Calculated properties

## TiRuO4 (Cmmm, No. 65), In at the Ti position (InTi), on 1 of 4 sublattice sites
optB86b-vdW results
remark: doubtful: the cells may be in different spin or electronic states, so their differences needn't come from the stated change
spin polarisation in the vicinity of the Fermi level: -5.45 %
total spin moment ms of the cell: 0.960 μB
largest atomic spin magnetic moment: 0.639 μB

## AlCu3, film with its surfaces parallel to the (111) planes, ~8 Å thick, outermost Al replaced by Fe
revPBE results
spin polarisation in the vicinity of the Fermi level: -38.47 %
largest atomic spin magnetic moment: 3.009 μB

## cubic Laves phase TiCo2, Mn at the Ti position (MnTi), on 1 of 8 sublattice sites
PBEsol results
spin polarisation in the vicinity of the Fermi level: -11.93 %
total spin moment ms of the cell: 6.013 μB
largest atomic spin magnetic moment: 3.056 μB

## Ni2Cu3 (Immm), (001) surface, 6.3 Å film
PBE results
remark: doubtful
spin polarisation in the vicinity of the Fermi level: -55.00 %

## HfZrVN3 (P3m1), W substituting for Zr, 1 in 4
vdW-DF-cx results
spin polarisation in the vicinity of the Fermi level: -1.46 %
total spin moment ms of the cell: 0.294 μB
largest atomic spin magnetic moment: 0.332 μB

## FeSi (P63/mmc, No. 194)
PBE results
remark: doubtful
spin polarisation in the vicinity of the Fermi level: -10.33 %

## L10 CoNi (P4/mmm), (110) surface, 8.6 Å film
PBEsol results
remark: doubtful
spin polarisation in the vicinity of the Fermi level: -74.20 %

## Co3GeSnS2 (R-3m, No. 166), Sb at the Ge position (SbGe), on 1 of 4 sublattice sites
PBEsol results
spin polarisation in the vicinity of the Fermi level: 7.54 %
total spin moment ms of the cell: 2.349 μB
largest atomic spin magnetic moment: 0.202 μB